{"compound": "ordered Mg0.5Hg0.5Pd", "space_group": "P4/mmm, no. 123", "method": "DFT (r2SCAN)", "formation energy [eV per atom]": -0.48}
{"compound": "O6 Te1 Th1 Zn1", "space_group": "P312, no. 149", "method": "HSE06 with spin-orbit coupling", "fraction of the CBM spin texture along a single axis (HSE06) [%]": 53, "spin splitting at the bottom of the conduction band with the HSE06 hybrid functional [meV]": 1, "HSE06+SOC band gap [eV]": 4.79, "valence-band-edge spin splitting calculated with HSE06 [meV]": 84, "αR (CBM, HSE06) [eV Å]": 0.06, "overall proportion of CBM spin polarization along one axis from HSE06 [%]": 53}
{"compound": "C2 N7 Na5", "space_group": "Cm, no. 8", "method": "r²SCAN+rVV10", "net magnetization [μ_B/atom]": 0.00}
{"compound": "Ba1 Ge1 Ni2", "space_group": "Cmcm, no. 63", "method": "DFT (r2SCAN)", "mean interband contribution to Im ε between 800 and 2500 nm": 19.9, "mean absorption cross section per unit volume of a small sphere in water at wavelengths from 700 to 1350 nm [μm² per μm³]": 5.0, "mean absorption cross section per unit volume of a small sphere in water at wavelengths from 400 to 700 nm [μm² per μm³]": 21.9}
{"compound": "Pd1 Ru1 Sc2", "space_group": "Fm-3m, no. 225", "method": "DFT-PBEsol", "mass density [g cm⁻³]": 7.49, "DOS at the Fermi level [per eV per atom]": 0.36}
{"compound": "Li1 Rh3 Ru1 Y1", "space_group": "P6_3mc, no. 186", "method": "DFT (r2SCAN)", "maximum atomic magnetic moment μ_max [μB]": 0.64, "saturation magnetization [T]": 0.12, "absolute spin polarisation at the Fermi level [%]": 25, "energy gain of the FM state over the most stable alternative spin configuration [meV per magnetic atom]": 16.6}
{"compound": "Co1 H3 Sc1", "space_group": "Pm-3m, no. 221", "method": "DFT (r2SCAN)", "maximum atomic magnetic moment μ_max [μB]": 0.64, "saturation magnetization [T]": 0.00, "absolute spin polarisation at the Fermi level [%]": 0.0, "energy gain of the FM state over the most stable alternative spin configuration [meV per magnetic atom]": -25}
{"compound": "Ga1 In1 O3", "space_group": "Pna2_1, no. 33", "method": "hybrid DFT (HSE06)", "computed minimum vertical gap between the valence and conduction bands [eV]": 3.38, "mass density [g cm⁻³]": 6.49, "decomposition energy ΔEd (compound minus competing phases) [meV atom⁻¹]": 44, "measured": "Ga1 In1 O3 (β-Ga2O3 type, C2/m): band gap 3.3 eV (approximate)"}
{"compound": "SmTm", "space_group": "Fd-3m", "method": "DFT (r2SCAN)", "mass density [g cm⁻³]": 8.37, "DOS at the Fermi level [per eV per atom]": 1.43}
{"compound": "Na4 P2 Zn1", "space_group": "R-3m, no. 166", "method": "r²SCAN+rVV10", "εs": 8.3}
{"compound": "CoSn2", "space_group": "Fm-3m", "method": "DFT (r2SCAN)", "width of the photon-energy range with indefinite permittivity [eV]": 0.00, "metric chroma (C*)": 16, "CIE L*": 80, "a* (CIE 1976 L*a*b*)": -5, "color coordinate b*": 15, "smallest principal value of ħω_p [eV]": 5.32}
{"compound": "F6 Hg2 Ne1 Sb1", "space_group": "P2/m, no. 10", "method": "r²SCAN+rVV10", "smallest principal value of ħω_p [eV]": 0.07, "solar-weighted absorptance of a planar surface [%]": 66, "plasmonic FOM (−Re ε/Im ε) at 633 nm": 0.00, "reflectance (633 nm) [%]": 36}
{"compound": "Au1 Lu2 Os1", "space_group": "Fm-3m, no. 225", "method": "DFT (r2SCAN)", "minimum over directions of the r2SCAN phonon-limited resistivity ρ at room temperature [μΩ cm]": 7.69, "ρ_max/ρ_min over crystal directions in r2SCAN": 1, "phonon contribution to the resistivity at 77 K (Ziman formula, r2SCAN meta-GGA) [μΩ cm]": 1.57, "temperature coefficient of the phonon-limited resistivity at room temperature in r2SCAN [% per K]": 0.345, "electron transport lifetime τtr at room temperature (Drude model, r2SCAN) [fs]": 18.7, "Drude plasma frequency calculated with r2SCAN [eV]": 5.83}
{"compound": "H1 Hg1 Sc1", "space_group": "P4/nmm, no. 129", "method": "DFT-PBEsol", "atomic volume [Å3/atom]": 14.6}
{"compound": "Ba3 Hf2 O9 Sb1", "space_group": "P3m1, no. 156", "method": "DFT (r2SCAN)", "computed Kane energy EP of the lowest direct interband transition [eV]": 1.20}
{"compound": "K2TlAsS3", "space_group": "P213", "method": "r²SCAN+rVV10", "mass density [g cm⁻³]": 3.78, "E_coh [eV per atom]": 3.24}